* hexagonal scandium tin nitride Sc₃SnN₂ in P6₃/mmc, hexagonal: HISS (remark: without LO-TO splitting) highest optical phonon frequency at Γ 570 cm^-1